Q: What does hybrid DFT (HSE06) give for BeCu2I4 in No. 82?
A: The calculated E_gap is 3.78 eV.

Q: What does DFT (PBEsol) give for CuZr2As2 in No. 194?
A: The calculated E_gap is 0.00 eV.

Q: What does hybrid DFT (HSE06) give for SrCsBr3 in No. 62?
A: The calculated E_gap is 5.86 eV.

Q: What does DFT (r2SCAN) give for Ga3Mn in No. 221?
A: The calculated E_gap is 0.00 eV.

Q: What does r2SCAN+rVV10 give for MgPbTl2Te4 in No. 121?
A: The calculated E_gap is 0.00 eV.

Q: What does r2SCAN+rVV10 give for Pd3SeS3Cl2 in No. 8?
A: The calculated E_gap is 0.54 eV.

Task: estimate the r2SCAN+U result for NiZnAc2O5 in No. 46.
Answer: calculated E_gap 2.47 eV

Task: estimate the hybrid DFT (HSE06) result for MoLaN3 in No. 161.
Answer: calculated E_gap 1.96 eV

Q: What does hybrid DFT (HSE06) give for TmOBr in No. 129 (remark: 4f levels left out)?
A: The calculated E_gap is 5.72 eV.

Q: What does hybrid DFT (HSE06) give for PdLi2Br4 in No. 87?
A: The calculated E_gap is 2.91 eV.

Q: What does hybrid DFT (HSE06) give for Cr2MnSe3S in No. 8?
A: The calculated E_gap is 1.36 eV.

Task: estimate the hybrid DFT (HSE06) result for TaLiO2F2 in No. 65.
Answer: calculated E_gap 5.56 eV